r2SCAN+rVV10 gives Sn5PbO8 in P-1 a formation enthalpy of -1.46 eV/atom. HSE06 gives BaRh2GeAs in I4mm (-1.5% biaxial strain in the (001) plane) (remark: without LO-TO splitting) a maximum zone-center phonon frequency (no LO-TO splitting) of 282 cm-1.